According to PBEsol ΔSCF on r2SCAN geometries, a complex of a vacant O site and a Sn substitutional on Hf (Va$_{\mathrm{O}}$–Sn$_{\mathrm{Hf}}$) in monoclinic hafnia in P2$_1$/c, No. 14 (charge 0, on the O site with 3 Hf at 2.04 to 2.14 Å, atom: Sn with 5 O at 2.12 to 2.38 Å, part of the defect) (remark: such values missed their lab check, which had only other elements) has a Sn 3d BE shift referenced to the tin-on-hafnium defect with charge 0 of -0.68 eV.
According to r2SCAN ΔSCF on HSE06+D3(BJ) geometries, a Sn atom (bonded to 4 O at 2.21 to 2.29 Å; 1.7 Å into the SnO from the interface) in a stack of a-Al$_2$O$_3$ on SnO(001) (remark: atoms' shifts narrowly missed their lab check; one small model of the interface) has a core-level shift (CLS) of Sn 3d from its mean binding energy at interior sites of the SnO of 0.12 eV.
At the r2SCAN ΔSCF level, a complex of a Sn substitutional and an As substitutional (Sn$_{\mathrm{Si}}$–As$_{\mathrm{Si}}$) in diamond cubic silicon (charge +1, atom: Sn with 3 Si at 2.53 Å and 1 As at 2.61 Å, part of the defect) (remark: such values missed their lab check, which had only other elements; one k-point can split like atoms by about 0.3 eV) shows a Sn 3d BE shift referenced to the tin-on-silicon defect with charge 0 of 0.69 eV, an initial-state term of ΔE$_B$(Sn 3d) (reference: Sn on the Si site, defect charge 0) of 0.67 eV and a final-state contribution to the Sn 3d core-level shift relative to Sn on the Si site in charge state 0 of 0.02 eV.
At the HSE06 ΔSCF on r2SCAN geometries level, a vacant O site (Va$_{\mathrm{O}}$) in rutile stannic oxide (charge 0, atom: Sn with 5 O at 2.06 to 2.07 Å, 2.0 Å from the defect) (remark: such values missed their lab check, which had only other elements; less sure, as charge may have moved towards the hole) shows a ΔE$_B$(Sn 3d) relative to the perfect crystal of -0.25 eV.
At the r2SCAN ΔSCF level, a Sn-vacancy complex (Va$_{\mathrm{Ge}}$–Sn$_{\mathrm{Ge}}$) in diamond-cubic germanium in Fd$\bar{3}$m, No. 227 (at the measured lattice, charge -2, atom: Sn with 6 Ge at 2.84 to 2.85 Å, part of the defect) (remark: such values missed their lab check, which had only other elements; one k-point can split like atoms by about 0.3 eV; less sure, as charge may have moved towards the hole) shows a Sn 3d BE shift referenced to the tin-on-germanium defect with charge 0 of -0.35 eV and a final-state contribution to the Sn 3d core-level shift relative to Sn on the Ge site in charge state 0 of -0.12 eV.
According to PBEsol ΔSCF on r2SCAN geometries, a Sn-vacancy complex (Va$_{\mathrm{C}}$–Sn$_{\mathrm{C}}$) in C (carbon) in Fd$\bar{3}$m, No. 227 (charge -2, atom: Sn with 14 C at 2.08 to 2.70 Å, part of the defect) (remark: such values missed their lab check, which had only other elements) has a Sn 3d BE shift referenced to the tin-on-carbon defect with charge 0 of -2.61 eV.
According to r2SCAN ΔSCF, an In substitutional on Sn (In$_{\mathrm{Sn}}$) in alpha-stannous oxide (charge -1, atom: Sn with 4 O at 2.18 to 2.26 Å, 3.6 Å from the defect) (remark: such values missed their lab check, which had only other elements) has a ΔE$_B$(Sn 3d) relative to the perfect crystal of -0.26 eV, a Sn 3d initial-state CLS vs. defect-free bulk of -0.25 eV and a screening contribution to the Sn 3d binding-energy shift with respect to the pristine crystal of -0.01 eV.
According to PBEsol ΔSCF on r2SCAN geometries, a complex of an O interstitial and a Sn substitutional on Ga (O$_{\mathrm{i}}$–Sn$_{\mathrm{Ga}}$) in beta-gallium(III) oxide (charge -1, on the O site with 3 Ga at 1.84 to 1.94 Å and the Ga site with 6 O at 1.94 to 2.07 Å, atom: Sn with 7 O at 2.06 to 2.21 Å, part of the defect) (remark: such values missed their lab check, which had only other elements) has a Sn 3d BE shift referenced to the tin-on-gallium defect with charge +1 of -0.95 eV.
According to r2SCAN ΔSCF, a complex of a vacant Zn site and a Sn substitutional on Ga (Va$_{\mathrm{Zn}}$–Sn$_{\mathrm{Ga}}$) in InGaZnO$_4$ (IGZO) in P2/m, No. 10 (Ga and Zn ordered in rows, charge -1, atom: Sn with 5 O at 1.96 to 2.05 Å, part of the defect) (remark: such values missed their lab check, which had only other elements) has a Sn 3d BE shift referenced to the tin-on-gallium defect with charge +1 of -0.92 eV, an initial-state term of ΔE$_B$(Sn 3d) (reference: Sn on the Ga site, defect charge +1) of -0.94 eV and a final-state contribution to the Sn 3d core-level shift relative to Sn on the Ga site in charge state +1 of 0.02 eV.
At the HSE06 ΔSCF on r2SCAN geometries level, a complex of a vacant O site and a Sn substitutional on Si (Va$_{\mathrm{O}}$–Sn$_{\mathrm{Si}}$) in alpha-quartz silicon dioxide (charge 0, atom: Sn with 3 O at 1.95 to 1.97 Å and 1 Si at 2.59 Å, part of the defect) (remark: such values missed their lab check, which had only other elements) shows a Sn 3d BE shift referenced to the tin-on-silicon defect with charge 0 of -0.70 eV.
According to PBEsol ΔSCF on r2SCAN geometries, a complex of a Sn substitutional on Zn and a N substitutional on O (Sn$_{\mathrm{Zn}}$–N$_{\mathrm{O}}$) in B4 zinc(II) oxide (charge +1, atom: Sn with 1 N at 1.97 Å and 3 O at 2.00 to 2.02 Å, part of the defect) (remark: such values missed their lab check, which had only other elements) has a Sn 3d BE shift referenced to the tin-on-zinc defect with charge +2 of -0.93 eV.
At the HSE06 ΔSCF on r2SCAN geometries level, a complex of a Sn substitutional on Ga and an O substitutional on N (Sn$_{\mathrm{Ga}}$–O$_{\mathrm{N}}$) in alpha-gallium(III) nitride (charge 0, atom: Sn with 3 N at 2.14 Å and 1 O at 2.70 Å, part of the defect) (remark: such values missed their lab check, which had only other elements) shows a Sn 3d BE shift referenced to the tin-on-gallium defect with charge +1 of -1.74 eV.
At the HSE06 ΔSCF on r2SCAN geometries level, Sn on Ga's site next to a vacancy of Ga in zinc-blende GaAs in F-43m (charge -2, atom: Sn with 4 As at 2.59 to 2.63 Å, part of the defect) (remark: such values missed their lab check, which had only other elements; one k-point can split like atoms by about 0.3 eV) shows a Sn 3d BE shift referenced to the tin-on-gallium defect with charge +1 of -0.85 eV.